[r2SCAN+rVV10] CrMnAsF (space group P2/m): maximum on-site magnetic moment = 4.29 μB, saturation magnetisation μ_0M_s = 0.06 T, unsigned degree of spin polarisation at E_F = 2 %, ferromagnetic stabilization energy relative to the lowest competing magnetic order = -174 meV per magnetic atom
[DFT-r2SCAN] WFe2B4 (space group Immm, orthorhombic): V/N = 8.4 A^3/atom
[DFT-r2SCAN] LiGaS2 (space group I-42d), (001) surface: specific surface energy = 0.49 J m-2
[a search for other structures (r2SCAN, from learned potentials' guesses)] Zr2Ir2SbAs (space group P-4m2, tetragonal): energy of the lowest-lying other polymorph found by crystal structure prediction with respect to the given structure = -6 meV atom⁻¹